formula  space group  case  functional  remark  result  measured
Sc2InO  P63/mmc  -  DFT-r2SCAN  the crystal is unstable  −ΔE for reaction with Mg(s) 0.29 eV per Mg atom  -
hexagonal NdGa2(0001) deposited on B3 AlSb(111)A, coincidence cell 4  -  -  r2SCAN+rVV10  this method failed a lab check: work of separation  separation work 2.24 J m-2  -
monoclinic HfO2  P21/c  -  DFT-r2SCAN  -  crystal density 10.10 g/cm^3; ΔE vs. competing phases -389 meV atom⁻¹; crystal binding energy relative to isolated atoms 7.82 eV per atom  density = 10.108 g/cm³ (monoclinic, baddeleyite type, 298 K, X-ray density), cohesive energy = 7.6959 eV per atom (monoclinic, 0 K)
Ge0.875Sn0.125/Si0.90625Sn0.09375 on Si0.59Ge0.41(001)  -  -  HSE06 + SOC  -  CBM of Si0.90625Sn0.09375 relative to Ge0.875Sn0.125 -0.319 eV; VBM of Ge0.875Sn0.125 relative to Si0.90625Sn0.09375 0.914 eV; computed band gap of Si0.90625Sn0.09375 0.860 eV  -
Pnma LaFeO3(100) on Pnma LaCrO3(100)  -  -  r2SCAN+rVV10 with HSE06 band edges  -  VBM of LaFeO3 relative to LaCrO3 0.0355 eV; CBM of LaFeO3 relative to LaCrO3 -0.713 eV  -
Sc2BO  P-3m1  -  DFT-r2SCAN  -  average volume per atom 12.3 Å3/atom  -
Sc2Ti2V3W5B8C4  Amm2  -  DFT-PBEsol  -  rigidity modulus 187 GPa; elastic modulus (E) 461 GPa  -
α-Ga(001) deposited on B1 MgO(100), coincidence cell 2  -  -  r2SCAN+rVV10  -  minimum distance across the interface d_min 2.14 Å; interface dipole Δ 1.40 eV  -
W(110) bonded to ZrO2(−111) (baddeleyite type)  -  -  r2SCAN+rVV10  -  interfacial distance 1.54 Å  -
P2/c GdTaO4(001) on P-4m2 AlInP2(112) [zincblende (110)]  -  -  r2SCAN+rVV10  -  separation work 1.13 J m-2; minimum distance across the interface d_min 1.78 Å; interface dipole Δ -0.832 eV  -
Ir(001) bonded to B-type pentoxide-structured Ta2O5(100)  -  -  r2SCAN+rVV10 with HSE06 band edges  -  electron injection barrier 1.62 eV  -
antifluorite Ir2P(100) on B1 MgO(100)  -  -  r2SCAN+rVV10 with HSE06 band edges  this method failed a lab check: a barrier's change between two metals on one substrate  electron injection barrier 3.15 eV; hole injection barrier 3.54 eV  -
cubic ZrIr3(100) deposited on orthorhombic Y3Ge5(001)  -  -  r2SCAN+rVV10  -  separation work 5.84 J m-2; minimum distance across the interface d_min 2.43 Å; contact potential 0.747 eV  -
Ti2CCl2/single-layer α-In2Se3 (octahedral In down)  -  -  r2SCAN+rVV10 with HSE06 band edges  this method failed a lab check: a barrier's change between two contacts, against spectra  electron injection barrier -0.113 eV; hole injection barrier 1.65 eV  -
monoclinic CaGa4O7(20-1) with a cubic BaF2(111) overlayer  -  -  r2SCAN+rVV10 with HSE06 band edges  -  VBM of BaF2 relative to CaGa4O7 -2.52 eV; CBM of BaF2 relative to CaGa4O7 1.83 eV  -
cubic BeSe(100) with a hexagonal BeO(10-10) overlayer  -  -  r2SCAN+rVV10 with HSE06 band edges  -  VBM of BeO relative to BeSe -4.02 eV; CBM of BeO relative to BeSe 2.24 eV  -
tetragonal BaNb4O6(001) deposited on tetragonal Mo2N(001)  -  -  r2SCAN+rVV10  -  separation work 3.23 J m-2; minimum distance across the interface d_min 2.10 Å; contact potential -0.409 eV  -
trigonal ZrSe2(0001) with an orthorhombic Ag2SeO4(001) overlayer  -  -  r2SCAN+rVV10 with HSE06 band edges  -  VBM of Ag2SeO4 relative to ZrSe2 -0.612 eV; CBM of Ag2SeO4 relative to ZrSe2 0.577 eV  -
interface of GaAsSb (75% Sb) with AlAs, strained to In0.75Al0.25P (110)  -  -  HSE06 + SOC  -  CBM of AlAs relative to GaAs0.25Sb0.75 0.0697 eV; VBM of GaAs0.25Sb0.75 relative to AlAs 1.37 eV; computed band gap of GaAs0.25Sb0.75 0.465 eV; computed band gap of AlAs 1.90 eV  -
Fm-3m NaI(110) on P-4m2 InGaSb2(100) [zincblende (110)], fit 2  -  -  r2SCAN+rVV10  -  separation work 0.545 J m-2; minimum distance across the interface d_min 3.06 Å; interface dipole Δ -0.638 eV  -
cubic AgCl(100) deposited on tetragonal K2PdCl4(111)  -  -  r2SCAN+rVV10  -  separation work 0.341 J m-2; minimum distance across the interface d_min 2.59 Å; interface dipole Δ 0.522 eV  -
Pnma SnS(100) on Pnma CsPbBr3(010)  -  -  r2SCAN+rVV10  -  separation work 0.362 J m-2; minimum distance across the interface d_min 3.46 Å; interface dipole Δ -0.942 eV  -
Pm-3m KMgF3(100) on R-3 La4Ti3O12(10-14)  -  -  r2SCAN+rVV10  -  separation work 0.894 J m-2; minimum distance across the interface d_min 1.97 Å; interface dipole Δ -0.187 eV  -
P-3m1 La2O2S(0001) on P63/mmc Sc2O2S(0001)  -  -  r2SCAN+rVV10 with HSE06 band edges  -  VBM of La2O2S relative to Sc2O2S -0.780 eV; CBM of La2O2S relative to Sc2O2S 0.0604 eV  -
TaVC  Pnma  -  DFT-r2SCAN  -  average volume per atom 12.3 Å3/atom  -
Ti2Ni8IrPtAl4  P4/mmm  partner: Cu(001)  DFT-r2SCAN  -  r2SCAN work of adhesion to Cu(001) 4.20 J m-2; wetting ratio with the copper (001) surface calculated using the r²SCAN meta-GGA 1.20  -
V(110) bonded to Al-terminated 211 MAX-structured Ti2AlN(0001)  -  -  r2SCAN+rVV10  -  ideal work of separation (W_sep) 3.98 J m-2; interfacial work of adhesion (bounded above by 2γ of the metal) 3.98 J m-2; equilibrium contact angle 68.9 deg; interfacial distance 2.18 Å  -
rhombohedral Sr2NBr(10-14) deposited on hexagonal Si3N4(10-10)  -  -  r2SCAN+rVV10  -  separation work 1.90 J m-2; minimum distance across the interface d_min 1.69 Å; interface dipole Δ -2.19 eV  -
Fm-3m Cu(111) on P-3m1 HfTe2(0001)  -  -  r2SCAN+rVV10  -  separation work 1.05 J m-2; minimum distance across the interface d_min 2.54 Å; contact potential -0.0773 eV  -
P42/mnm CrO2(110) on F-43m CdSe(110)  -  -  r2SCAN+rVV10 with HSE06 band edges  this method failed a lab check: a barrier's change between two metals on one substrate  electron injection barrier 1.23 eV; hole injection barrier 0.161 eV  -
CaHfN2  R-3m  -  DFT-PBEsol  -  magnetic moment per atom 0.00 μB/atom  -
interface of Si with GeSn (12.5% Sn), strained to Si0.59Ge0.41 (001)  -  -  HSE06 + SOC  -  CBM of Ge0.875Sn0.125 relative to Si 0.504 eV; VBM of Si relative to Ge0.875Sn0.125 -1.13 eV; computed band gap of Si 0.854 eV; computed band gap of Ge0.875Sn0.125 0.230 eV  -